Compound; Symmetry; Case; Method; Remark; Result
Sr2SbBr; R-3m; Se substituting for Sb, 1 in 7; r²SCAN; doubtful; substitutional energy -1.39 eV
AlGa3Mg2O8; R3m; neutral Mg on the Ga site, simulation box of 28 atoms; r²SCAN; -; "mean outward displacement of first-shell atoms from the defect site 0.053 Å; maximum host-atom displacement 0.065 Å"
CuNiSn2; P-3m1; Sn-site In, 1 in every 18 substituted; r2SCAN+SOC; doubtful: it includes the strain energy of another functional's geometry; substitutional energy 0.07 eV
AlCuPt2; P4/mmm; Al-site Sn, 1 in every 8 substituted; DFT-LDA; -; density of states within about 0.4 eV of the Fermi energy 0.216 states/eV per atom
Rb2Se4Sn2Sr(010) surface; C2/m; 8.4 Å thick; PET-OMat-S (machine-learned potential); -; surface energy 0.21 J/m2
ScZr2Au6; C2/m; -; GGA-PBEsol; -; density of states within about 0.2 eV of the Fermi energy 0.411 states/eV per atom
Ga2Te5; I4/m; Ga-site Ir, 1 in every 8 substituted; GGA-PBEsol; -; substitutional energy 1.73 eV
majindeite (Mg2Mo3O8); -; Mg-site Ag (6-fold site), 1 in every 4 substituted; r2SCAN+rVV10; doubtful: it includes the strain energy of another functional's geometry; substitutional energy 5.89 eV
AuGeLaSr; F-43m; Ge-site Al, 1 in every 8 substituted; HSE; -; density of states within about 0.4 eV of the Fermi energy 0.225 states/eV per atom
As2CuLaMg; P3m1; -; vdW-DF2; -; harmonic mean of the directional hole effective masses 0.342 m₀
CaGaZn3(100) surface; I4mm; 4.2 Å thick; HISS; -; density of states within about 0.2 eV of the Fermi energy 0.461 states/eV per atom
Ga2La2Mg; -; film with its surfaces parallel to the (100) planes, approximately 8 Å thick, indexed in the unit cell of the ordered structure; GGA-PBEsol; -; workfunction 3.00 eV
Cd3STe3Zn; R3m; -; Stillinger-Weber (force field); -; volume per atom 30.1 Å³ per atom
Cl4OOsTl; C2/m; 2D sheet, 2-layer; HSE; -; workfunction 7.04 eV
Cd5S2SeTe2; Cm; (010) surface, 8.7 Å film; HSE; -; computed band gap E_g 2.27 eV
AlGaInP3(110) surface; Cmc21; 11.6 Å thick; HSE; -; computed smallest direct gap 2.564 eV
Cr4CuInSe8; I-4m2; -; HSE; -; max. atomic spin moment m_s 3.093 Bohr magnetons
EuRbS2; R-3m; -; HISS; -; net magnetization 1.50 Bohr magnetons per atom
ordered Ga0.75Al0.25P; C2221; Ga-site In (site 1 of 2), 1 in every 12 substituted; DFT-LDA; doubtful: it includes the strain energy of another functional's geometry; substitutional energy 0.42 eV
Cd4Hg2Se3Te3; P3m1; neutral Te self-interstitial, simulation box of 36 atoms; GGA-PBEsol; -; computed HOMO-LUMO gap 0.067 eV
LaRuSbO6; P312; (11-20) surface, 5.3 Å film; r2SCAN+D3(BJ); -; net magnetization 0.22 Bohr magnetons per atom
Pb2SeSnTe2(11-20) surface; P3m1; 8.9 Å thick; r²SCAN; -; conduction band minimum below the vacuum level 3.65 eV
D022 Al3Ta; -; Ta-site Ir, 1 in every 9 substituted; HSE; -; substitutional energy 0.11 eV
HgPPd5; P4/mmm; -; optB88-vdW; -; density of states within about 0.4 eV of the Fermi energy 0.419 states/eV per atom
Ca2LiO6Ru; P21/c; neutral Ru on the Li site, 40-atom cell, μ_i = μ_i(pure element); HSE; doubtful: it includes the strain energy of another functional's geometry; defect formation energy -3.74 eV
Ni3PdSc4(10-10) surface; R-3m; 6.5 Å thick; PET-OMat-S (machine-learned potential); -; surface energy 1.35 J/m2
MgZn5S5Se; P3m1; neutral Zn vacancy (site 5 of 5), 36-atom cell; r²SCAN; -; "mean outward displacement of first-shell atoms from the defect site 0.021 Å; maximum host-atom displacement 0.077 Å"
LaPd2Al3; P6/mmm; Li substituting for Pd, 1 in 12; r²SCAN; -; substitutional energy 1.32 eV
AlGaGe2O7; Cc; -; WC; doubtful: it includes the strain energy of another functional's geometry; ΔE_f -1.99 eV atom⁻¹
RhS3Sb; P21/m; 2D sheet, 1 ML; r2SCAN+D3(BJ); -; ionization potential (IP) 5.18 eV
Cu2FeInSe4; I-42m; -; HSE; -; net magnetization 0.62 Bohr magnetons per atom
Ge2As2Te5; P-3m1; Sb substituting for As, 1 in 8; SOGGA; doubtful: it includes the strain energy of another functional's geometry; substitutional energy -0.13 eV